DFT (PBE) gives vacancy-ordered double perovskite K$_2$SnBr$_6$ in Fm$\bar{3}$m, #225 (on the lattice of K2SeBr6) a calculated E$_g$ of 1.12 eV. DFT-LDA gives SnPbZr$_2$O$_6$ in Pmm2, #25 a calculated E$_g$ of 1.51 eV.